Calculated properties

Q: What does DFT-r2SCAN give for BaZn2(BO3)2 (No. 2)?
A: The nearest neighbours (B–O) is 1.36 Å, the nearest neighbours (Zn–O) is 1.89 Å and the nearest neighbours (Ba–O) is 2.69 Å.

Q: What does DFT-r2SCAN give for LaAg6Ga2 (No. 123)?
A: The nearest neighbours (Ga–Ga) is 2.46 Å, the nearest neighbours (Ag–Ga) is 2.63 Å, the nearest neighbours (Ag–Ag) is 2.86 Å and the nearest neighbours (La–Ga) is 3.36 Å.

Task: estimate the r²SCAN+U result for RbCaNpCl6 (No. 163).
Answer: nearest neighbours (Ca–Cl) 2.74 Å, nearest neighbours (Np–Cl) 2.77 Å and nearest neighbours (Rb–Cl) 3.31 Å

Q: What does DFT-r2SCAN give for Sr2InPuO6 (No. 14)?
A: The nearest neighbours (Pu–O) is 2.13 Å, the nearest neighbours (In–O) is 2.17 Å and the nearest neighbours (Sr–O) is 2.51 Å.

Task: estimate the DFT-r2SCAN result for Sc5PtZn4 (No. 123).
Answer: nearest neighbours (Sc–Pt) 2.84 Å and nearest neighbours (Sc–Zn) 2.86 Å

Q: What does r²SCAN+rVV10 give for C10H18CdN4O8 (No. 12)?
A: The nearest neighbours (H–O) is 0.98 Å, the nearest neighbours (N–H) is 1.03 Å, the nearest neighbours (H–C) is 1.08 Å, the nearest neighbours (C–O) is 1.26 Å, the nearest neighbours (N–C) is 1.33 Å and the nearest neighbours (C–C) is 1.40 Å.

Q: What does DFT-r2SCAN give for La6Cu2Ag (No. 71)?
A: The nearest neighbours (Cu–Cu) is 2.50 Å, the nearest neighbours (La–Cu) is 2.91 Å and the nearest neighbours (La–Ag) is 3.24 Å.

Q: What does DFT-r2SCAN give for Ni8PdP2 (No. 2)?
A: The nearest neighbours (Ni–P) is 2.19 Å and the nearest neighbours (Ni–Pd) is 2.53 Å.

Q: What does DFT-r2SCAN give for zeta-V2O5 (C2/m)?
A: The nearest neighbours (V–O) is 1.55 Å.

Q: What does DFT-r2SCAN give for MoCrRhIr (Pmmm)?
A: The nearest neighbours (Cr–Rh) is 2.70 Å and the nearest neighbours (Mo–Ir) is 2.70 Å.

Q: What does r²SCAN+rVV10 give for Ba2Sr5Sb3O2 (No. 139)?
A: The nearest neighbours (Sr–O) is 2.46 Å, the nearest neighbours (Ba–O) is 3.34 Å and the nearest neighbours (Sr–Sb) is 3.38 Å.

Q: What does DFT-r2SCAN give for YPd3AuB (No. 191)?
A: The nearest neighbours (Pd–B) is 2.15 Å, the nearest neighbours (Pd–Au) is 2.82 Å, the nearest neighbours (Y–Pd) is 3.09 Å and the nearest neighbours (Y–Au) is 3.15 Å.

Q: What does r²SCAN+U give for K2Na2NbW3O12 (No. 25)?
A: The nearest neighbours (W–O) is 1.90 Å, the nearest neighbours (Nb–O) is 1.96 Å, the nearest neighbours (Na–O) is 2.68 Å and the nearest neighbours (K–O) is 2.78 Å.

Task: estimate the DFT-r2SCAN result for Ti4VIr3 (I4/mmm).
Answer: nearest neighbours (Ti–Ir) 2.65 Å and nearest neighbours (Ti–V) 2.65 Å

Q: What does DFT-r2SCAN give for TiVCoAl (No. 216)?
A: The nearest neighbours (Co–Al) is 2.60 Å, the nearest neighbours (Ti–V) is 2.60 Å and the nearest neighbours (V–Al) is 2.60 Å.

Task: estimate the r²SCAN+rVV10 result for TcOI2 (No. 71).
Answer: nearest neighbours (Tc–O) 1.86 Å and nearest neighbours (Tc–I) 2.74 Å

Task: estimate the DFT-r2SCAN result for IrZn2Al (No. 139).
Answer: nearest neighbours (Ir–Al) 2.60 Å and nearest neighbours (Zn–Zn) 2.60 Å

Q: What does DFT-r2SCAN give for MoCr5Si2 (No. 115)?
A: The nearest neighbours (Cr–Cr) is 2.26 Å, the nearest neighbours (Mo–Cr) is 2.32 Å and the nearest neighbours (Cr–Si) is 2.55 Å.

Task: estimate the DFT-r2SCAN result for Ba4Au3Bi (No. 139).
Answer: nearest neighbours (Ba–Au) 3.46 Å and nearest neighbours (Ba–Bi) 3.58 Å

Q: What does DFT-r2SCAN give for Hf5TaRu4 (No. 123)?
A: The nearest neighbours (Hf–Ru) is 2.78 Å and the nearest neighbours (Hf–Ta) is 2.97 Å.

Q: What does DFT-r2SCAN give for Pd2AsTe (No. 14)?
A: The nearest neighbours (Pd–As) is 2.53 Å and the nearest neighbours (Pd–Te) is 2.67 Å.

Q: What does DFT-r2SCAN give for Mn2Pd8As (No. 123)?
A: The nearest neighbours (Pd–As) is 2.48 Å, the nearest neighbours (Mn–Pd) is 2.74 Å and the nearest neighbours (Pd–Pd) is 2.76 Å.

Q: What does DFT-r2SCAN give for FrPaF6 (No. 148)?
A: The nearest neighbours (Pa–F) is 2.10 Å and the nearest neighbours (Fr–F) is 3.17 Å.

Task: estimate the r²SCAN+rVV10 result for Cs2Sc2PaTe6 (C2/m).
Answer: nearest neighbours (Sc–Te) 2.95 Å, nearest neighbours (Pa–Te) 3.07 Å and nearest neighbours (Cs–Te) 3.76 Å

Task: estimate the r²SCAN+rVV10 result for C22H36CoN6O12 (No. 2).
Answer: nearest neighbours (H–O) 0.97 Å, nearest neighbours (N–H) 1.05 Å, nearest neighbours (H–C) 1.09 Å, nearest neighbours (C–O) 1.24 Å, nearest neighbours (N–C) 1.33 Å and nearest neighbours (N–Co) 2.06 Å

Task: estimate the r²SCAN+rVV10 result for PbUBr6 (No. 15).
Answer: nearest neighbours (U–Br) 2.77 Å and nearest neighbours (Pb–Br) 2.98 Å

Q: What does r²SCAN+rVV10 give for MoBi2S (No. 12)?
A: The nearest neighbours (Mo–S) is 2.37 Å, the nearest neighbours (Mo–Bi) is 2.94 Å and the nearest neighbours (Bi–Bi) is 3.01 Å.

Task: estimate the DFT-r2SCAN result for La5YAg6 (No. 65).
Answer: nearest neighbours (Y–Ag) 3.15 Å and nearest neighbours (La–Ag) 3.22 Å

Q: What does r²SCAN+U give for GaCrRuO6 (P42nm)?
A: The nearest neighbours (Cr–O) is 1.90 Å, the nearest neighbours (Ru–O) is 1.92 Å and the nearest neighbours (Ga–O) is 1.95 Å.

Task: estimate the r²SCAN+U result for Li2AgUCl8 (No. 2).
Answer: nearest neighbours (Li–Cl) 2.33 Å, nearest neighbours (Ag–Cl) 2.44 Å and nearest neighbours (U–Cl) 2.50 Å

Q: What does DFT-r2SCAN give for YAgAuIn (No. 216)?
A: The nearest neighbours (Ag–In) is 3.01 Å, the nearest neighbours (Au–In) is 3.01 Å and the nearest neighbours (Y–Ag) is 3.01 Å.

Q: What does DFT-r2SCAN give for Sc6Pt5In (No. 65)?
A: The nearest neighbours (Sc–Pt) is 2.74 Å and the nearest neighbours (Sc–In) is 2.94 Å.